Task: estimate the DFT (r2SCAN) result for rhodium on the hafnium site (RhHf) in ordered Hf0.5Zr0.5O2 in Pc (total magnetization (μB): 2 for q = +1, 1 for q = 0) (remark: the host also self-traps holes; such energies were too low in their lab check).
Answer: vertical photoionization energy (hole release from charge +1) 1.48 eV

Q: What does DD-r²SCAN give for nickel on the titanium site (NiTi) in anatase TiO2 (total magnetization (μB): 1 for q = +1, 0 for q = 0) (remark: the same atoms are lower as another defect; a lower electronic state was found; the host also self-traps holes; such values missed their lab check)?
A: The vertical photoionization energy (hole release from charge +1) is 2.41 eV.

Task: estimate the hybrid DFT (HSE06) result for technetium on the indium site (TcIn) in cubic In2O3 (at the In site with 6 O neighbors (average distance 2.19 Å), spin moment 1 μB in the +3 charge state and 2 μB in the +2 charge state) (remark: the host also self-traps holes; such energies were too low in their lab check).
Answer: vertical photoionization energy (hole release from charge +3) 1.84 eV

Q: What does DFT (r2SCAN) give for a complex of hydrogen in an interstitial position and silicon on the hafnium site (H_i–Si_Hf) in monoclinic HfO2 in P21/c (total magnetization (μB): 0 for q = +1, 1 for q = 0) (remark: one charge is never the lowest (negative U); such energies were too low in their lab check)?
A: The vertical photoionization energy (electron release from charge 0) is 3.67 eV.